DFT (r2SCAN) run on LiLuRhSb (Imm2) finished: bulk modulus B = 110 GPa
DFT-LDA run on Ba2CdP2(110) surface (Cmc2_1), 12.9 Å film finished: electron affinity χ = 2.1 eV
DFT-LDA run on Ge7Si3C4 (Cm), neutral V_C center (site 3 of 4), 42-atom cell finished: average DOS within approximately ±0.4 eV of the Fermi level = 0.235 states/eV per atom
hybrid DFT (HSE06) run on LiPdH (P4/mmm), neutral Li vacancy, 48-atom cell finished: average DOS within approximately ±0.4 eV of the Fermi level = 0.107 states/eV per atom
DFT (r2SCAN) run on WPdAu3 (Cm) finished: reflectivity at 589 nm = 54.75 %, optical constant n at 589 nm = 4.113, extinction coefficient κ (λ = 589 nm) = 3.196, optical constant n at 193 nm = 1.409, extinction coefficient κ (λ = 193 nm) = 2.017
DFT (PBEsol) run on Y2GaTe (Cmcm), (001) surface, 6.2 Å film finished: γ_surf = 1.2 J/m²
MACE-MPA-0 (machine-learned potential) run on α-TeO2, Y_Te center, 1 in 8 finished: substitutional energy = -6.3 eV
DFT (r2SCAN) run on Sc2Ni5Cu5 (Pmmm), neutral V_Sc center (next to 10 Cu and 8 Ni), 24-atom cell, from the pure elements finished: E_form = 3.6 eV
DFT (PBEsol) run on Ti4Ru (R-3m) (remark: without LO-TO splitting) finished: top zone-centre optical mode = 263 cm^-1
r²SCAN+SOC run on Rb2NaIrBr6 (P-3m1) finished: electron effective mass = 1.05 m_e
DFT (PBEsol) run on ScPt, (110)-oriented film, about 14 Å thick finished: a = 3.261 Å, b lattice parameter = 4.612 Å, average nearest-neighbor distance ⟨d_NN⟩ = 2.755 Å, thickness excluding van der Waals radii = 11.61 Å
hybrid DFT (HSE06) run on Sc4Pd2AgIn (R-3m), neutral H interstitial, 32-atom cell finished: average DOS within approximately ±0.4 eV of the Fermi level = 0.509 states/eV per atom
PBEsol+DMFT run on MnCo2Ge (Fm-3m), Zn substituting for Mn, 1 in 8 finished: maximum PM-phase persistent d-shell moment = 3.416 Bohr magnetons, largest instantaneous d-electron local moment = 3.595 Bohr magnetons
DFT (r2SCAN) run on Zr2S3Se (Pmn2_1), 2D sheet, 2 layers (remark: doubtful) finished: electron affinity χ = 5.3 eV
DFT (r2SCAN) run on CoNiAs (Pnma), neutral Ni_As center, 24-atom cell finished: average DOS within approximately ±0.4 eV of the Fermi level = 0.628 states/eV per atom, near-E_F spin polarization = -30.83 %, total magnetization of the cell = 5.028 Bohr magnetons, largest local magnetic moment (spin contribution) = 1.160 Bohr magnetons
r²SCAN-L run on 4H-NbSe2, O_Se center (site 3 of 4), 1 in 24 finished: average DOS within approximately ±0.4 eV of the Fermi level = 0.738 states/eV per atom